{"formula": "Sc4TiO4Se4", "sg": "C2/m, No. 12", "case": "(100) facet, 13.1-Å-thick slab", "xc": "DFT-r2SCAN", "surface energy [J/m²]": 0.91}
{"formula": "Ti5In2Sb", "sg": "I4/mmm, No. 139", "case": "(100) facet, 10.4-Å-thick slab", "xc": "r2SCAN+SOC", "calculated band gap [eV]": 0.00}
{"formula": "Pb3STeSe", "sg": "C2", "xc": "DFT-PBEsol", "energy of mixing from Pb3SSe2 and Pb3STe2 in the C2/m structure [meV/atom]": 10.42}
{"formula": "CaCdC2O6", "sg": "R-3", "case": "Ag substituting for Ca, 1 in 4", "xc": "PBEsol+SOC", "net spin moment of the cell [μB]": 0.993, "largest spin moment on one atom [μB]": 0.361, "largest orbital moment on one atom, in size [μB]": 0.080}
{"formula": "Mg3Sc4Ru", "sg": "P4/mmm, No. 123", "xc": "DFT-r2SCAN", "lattice constant a [Å]": 3.250, "lattice constant c [Å]": 16.51, "density [g/cm³]": 3.369, "mean distance to the nearest neighbour [Å]": 3.019, "shortest distance between two atoms [Å]": 2.752}
{"formula": "CdGa2GeO6", "sg": "C2/c, No. 15", "xc": "PBEsol+D3(BJ)", "remark": "doubtful", "hole mass (harmonic mean over directions) [m_e]": 6.300}
{"formula": "inverse Heusler Mn2FeGa", "sg": "F-43m, No. 216", "case": "(110) facet, 6.0-Å-thick slab", "xc": "DFT-HSE06", "calculated band gap [eV]": 0.00}
{"formula": "SrCu2Si2", "sg": "I4/mmm, No. 139", "case": "(100) facet, 8.3-Å-thick slab", "xc": "DFT-HSE06", "remark": "doubtful: it includes the strain energy of another functional's geometry", "surface energy [J/m²]": 1.13}